Computed values

crystal & space group & case & measured & functional & remark & result \\
\hline
hexagonal Mn$_3$Nb$_2$Pt & P6$_3$/mmc & - & - & HISS & doubtful: it relaxed to a cell whose proportions differ from the given one's by over 8% & average volume per atom 14 Å³/atom \\
tetragonal FHSr & P4/nmm & - & - & HSE06 & - & calculated lowest direct bandgap 3.992 eV \\
monoclinic Al$_5$As$_6$Ga$_3$Sb$_2$ & Cm & - & - & PBEsol & - & E$_{form}$ -0.3 eV per atom \\
C10H7I2NO3S & P-1 & - & - & SevenNet-0+D3(BJ) (machine-learned potential) & doubtful: it relaxed to a cell whose proportions differ from the given one's by over 8% & bulk elastic modulus 13 GPa \\
cubic Kr & Fm$\bar{3}$m & - & Kr (solid, Fm-3m): band gap 11.7 eV (20 K, optical absorption) & rVV10 & - & calculated lowest direct bandgap 6.772 eV \\
Pb3Sc2Cr2As2O5 & I4/mmm & - & - & SevenNet-l3i5 (machine-learned potential) & - & lowest zone-centre optic mode frequency (negative when imaginary) -89.28 cm-1 \\
tetragonal Co$_4$Ga$_3$V & P4/mmm & - & - & PBEsol & - & electronic density of states near the Fermi level (within about 0.2 eV) 0.784 states/eV per atom; near-E$_F$ spin polarization 52.69 %; largest atomic spin magnetic moment 0.637 μ_B \\
rhombohedral Ga$_3$O$_7$V & R3m & - & - & PET-MAD-S 1.6 (machine-learned potential) & - & lowest zone-centre optic mode frequency (negative when imaginary) 26.89 cm-1 \\
orthorhombic CrMn$_3$Ni$_2$ & Amm2 & P = 8 GPa & - & PBEsol & - & average volume per atom 10 Å³/atom \\
rhombohedral Ni$_5$PdSe$_2$Te$_6$ & R3m & under biaxial strain of +2% in the (0001) plane & - & SevenNet-0 (machine-learned potential) & - & E$_{strain}$ 3.190 meV per atom; direction-averaged in-plane stress σ$_{ip}$ (positive for tension) 1.247 GPa \\
ScNbMnFe & F-43m & - & - & PET-OMat-S (machine-learned potential) & without LO-TO splitting & highest-frequency Γ mode without LO–TO splitting 281 cm-1 \\
cubic AuCuSb & F$\bar{4}$3m & - & - & optB88-vdW & without LO-TO splitting & highest-frequency Γ mode without LO–TO splitting 144 cm-1 \\
trigonal As$_4$GeSTe$_6$ & P$\bar{3}$m1 & under biaxial strain of +1% in the (0001) plane & - & SCAN+rVV10 & - & E$_{strain}$ 1.597 meV per atom; direction-averaged in-plane stress σ$_{ip}$ (positive for tension) 0.997 GPa \\
orthorhombic NiRhV$_2$ & Cmcm & - & - & MACE-MPA-0 (machine-learned potential) & - & E$_{form}$ -0.3 eV per atom \\
NbRh7 & Fm-3m & - & - & GFN1-xTB (tight binding) & - & average volume per atom 14 Å³/atom \\
orthorhombic ordered ZnGa$_{0.5}$Al$_{0.5}$ & Pmma & - & - & PBEsol & - & a-axis length 3.970 Å; unit-cell parameter b 3.968 Å; lattice constant c 7.814 Å; ρ 6.138 g/cm³; average distance from each atom to its closest neighbor 2.724 Å \\